non-crystalline Al2O3 with 7.2 F atoms per square nanometre, reaction Al(CH3)2* + F* → Al vacancy + AlF(CH3)2(g) at a top Al atom (originally bonded to 2 O and 2 F), 1.11 nm² cell by rev-vdW-DF2//r²SCAN+rVV10 (remark: not checked against measurements; a state may be metastable; one patch of a glass that a learned potential made; the surface is metastable, as it has a lower form) => E_des(etch product) 2.32 eV
α-AlF3(01-12) with one extra AlF3 formula unit, reaction AlI3* → AlI3(g) at the added Al atom (originally bonded to 5 F), 1.92 nm² cell by rev-vdW-DF2//r²SCAN+rVV10 (remark: not checked against measurements; a state may be metastable) => E_des(etch product) 2.24 eV
fluorinated monoclinic HfO2(-111) surface at a F coverage of 18.3 nm⁻², reaction Hf(CH3)* + 3 F* → Hf vacancy + HfF3(CH3)(g) at a top Hf atom (originally bonded to already come out onto the surface, 6.3 Å from its site, and has 6 F), in a rebuilt form of the surface, 1.31 nm² cell by RPBE//r²SCAN+rVV10 (remark: not checked against measurements; the surface has many rebuilt forms, and lower ones may exist; the surface is metastable, as it has a lower form) => E_des(etch product) 0.92 eV
amorphous ZrF4, reaction ZrCl2* + 2 F* → Zr vacancy + ZrF2Cl2(g) at a top Zr atom (originally bonded to 6 F), 1.39 nm² cell by RPBE//r²SCAN+rVV10 (remark: not checked against measurements; a state may be metastable; one site of one small amorphous model) => E_des(etch product) 0.82 eV
β-ZrF4(100), reaction ZrH2* + 2 F* → Zr vacancy + ZrH2F2(g) at a top Zr atom (originally bonded to 6 F), 1.54 nm² cell by rev-vdW-DF2//r²SCAN+rVV10 (remark: not checked against measurements) => E_des(etch product) 2.80 eV